{"compound": "CuV2F12 (copper vanadium fluoride)", "space_group": "P-1", "method": "r²SCAN+rVV10", "layer net moment [μB per formula unit]": 1, "layer thickness between outermost nuclei [Å]": 7.11, "layer spacing in the crystal [Å]": 8.13, "shortest contact between layers [Å]": 2.81}
{"compound": "zinc-blende GeSi", "space_group": "F-43m", "system": "Cu on Si's site", "method": "r²SCAN with HSE06 band edges", "remark": "further charges may be stable", "unpaired electrons (charge 0)": 1, "unpaired electrons (charge -1)": 0.00, "unpaired electrons (charge -2)": 1}
{"compound": "β-gallium oxide", "system": "gallium–oxygen divacancy", "method": "HSE06", "remark": "v_Ga–v_O can rearrange into a lower defect; the host may rearrange around v_Ga(-2); v_Ga can rearrange into a lower defect", "binding energy (positive if they attract) (v_Ga(-2) + v_O(+2) → v_Ga–v_O(0)) [eV]": 3.24}
{"compound": "Ba2ZnSb2", "space_group": "Ibam", "system": "La on Ba's site", "method": "HSE06", "transition level above valence band (+1/0) [eV]": 0.77, "transition level below conduction band (+1/0) [eV]": 0.03}
{"compound": "AlxSc1−xB2 (x = 0.25)", "space_group": "P6/mmm", "system": "disordered solid solution", "method": "r2SCAN", "formation energy [eV/atom]": -0.69}
{"compound": "Sr4Sn3O10 (strontium tin oxide)", "space_group": "I4/mmm", "system": "(1 0 0) surface, outermost layer Sr4Sn3O10, subsurface Sr4Sn3O10, from the bulk band edges", "method": "r2SCAN", "electron affinity [eV]": 2.34}
{"compound": "Ba2ScSbO6", "space_group": "Fm-3m", "system": "N on O's site, in the growth that favours it most", "method": "r²SCAN with HSE06 band edges", "formation energy with Fermi level at valence band top (charge +1) [eV]": 1.59, "formation energy with Fermi level at valence band top (charge 0) [eV]": 2.91, "formation energy with Fermi level at valence band top (charge -1) [eV]": 5.10}
{"compound": "alpha-germanium telluride", "system": "ruthenium interstitial, at the allowed chemical potentials that minimize its formation energy", "method": "r²SCAN+rVV10 with HSE06 band edges", "formation energy with Fermi level at valence band top (charge +3) [eV]": 3.15, "formation energy with Fermi level at valence band top (charge +1) [eV]": 2.44, "formation energy with Fermi level at valence band top (charge 0) [eV]": 2.44, "formation energy with Fermi level at valence band top (charge -1) [eV]": 2.81, "formation energy with Fermi level at valence band top (charge -2) [eV]": 3.25}
{"compound": "Ca2V2O7 (calcium pyrovanadate)", "space_group": "C2/m", "method": "r²SCAN with HSE06 band edges", "remark": "only lower bounds", "p type limit above valence band [eV]": 1.87, "n type limit below conduction band [eV]": -0.06}
{"compound": "Y6WO12", "space_group": "R-3", "system": "interstitial O", "method": "r²SCAN with HSE06 band edges", "transition level above valence band (+2/+1) [eV]": 0.61, "transition level below conduction band (+2/+1) [eV]": 3.92, "transition level above valence band (+1/0) [eV]": 1.14, "transition level below conduction band (+1/0) [eV]": 3.39, "transition level above valence band (0/-2) [eV]": 1.82, "transition level below conduction band (0/-2) [eV]": 2.71}
{"compound": "Zn3BeO4", "space_group": "Pmn21", "system": "Al on Be's site, in the growth that favours it most", "method": "r²SCAN with HSE06 band edges", "formation energy with Fermi level in mid gap [eV]": -0.88}
{"compound": "K3MnCrO8 (potassium manganese chromium oxide)", "space_group": "R3m", "system": "barium incorporated on the potassium sublattice, 3a position with (x, y, z) = (0, 0, 0.19)", "method": "r²SCAN with HSE06 band edges", "remark": "further charges may be stable; Its formation energy is below zero at every Fermi level, so either the crystal takes up this defect in bulk, or a competing phase that would limit it isn't listed", "transition level above valence band (+1/0) [eV]": 0.68, "transition level below conduction band (+1/0) [eV]": 1.37}
{"compound": "ordered LaIn0.5Ga0.5(1 0 0) surface", "space_group": "P4/mmm", "system": "outermost layer a half layer of InGa, subsurface 2 La", "method": "r2SCAN", "surface energy [J/m2]": 1.09}
{"compound": "La3CBi", "space_group": "Pnma", "system": "(101) surface, ending in La over Bi", "method": "r²SCAN+rVV10", "outer atoms move out from slab middle (La) [Å]": -0.06}
{"compound": "HfZrO4", "space_group": "Pc", "system": "La on Hf's site next to Ti on Hf's site, an ordered alloy", "method": "HSE06", "remark": "the host may rearrange around La_Hf–Ti_Hf(+2); the host may rearrange around La_Hf(+1)", "binding energy (positive if they attract) (La_Hf(+1) + Ti_Hf(+1) → La_Hf–Ti_Hf(+2)) [eV]": 0.31}
{"compound": "MnIr6Al5 intermetallic", "space_group": "Cmmm", "system": "(0 0 1) surface, outermost layer a half layer of MnAl2, subsurface 3 Ir", "method": "r2SCAN", "surface energy [J/m2]": 2.77}